{"formula": "TiCu2Ag", "sg": "P4mm, tetragonal", "xc": "DFT (LDA)", "average DOS within approximately ±0.2 eV of the Fermi level [states/eV per atom]": 0.792, "mean Fermi speed [10⁵ m/s]": 3.630}
{"formula": "Ba2Zn2SiPb", "sg": "P-6m2, hexagonal", "case": "+2.25% shear deformation between [1-100] and [11-20]", "xc": "DFT-r2SCAN", "average DOS within approximately ±0.2 eV of the Fermi level [states/eV per atom]": 0.280, "strain energy [meV/atom]": 1.546, "tangential stress [GPa]": 0.716}
{"formula": "Ti3Ru4Ta", "sg": "Pmmm", "xc": "DFT-r2SCAN", "average DOS within approximately ±0.2 eV of the Fermi level [states/eV per atom]": 0.368}
{"formula": "Lu2AlSi2", "sg": "Immm, orthorhombic", "xc": "DFT-PBEsol", "average DOS within approximately ±0.2 eV of the Fermi level [states/eV per atom]": 0.455, "direction-averaged ω_p [eV]": 4.369, "orientation-averaged ρλ product [10⁻¹⁶ Ω m²]": 15.04}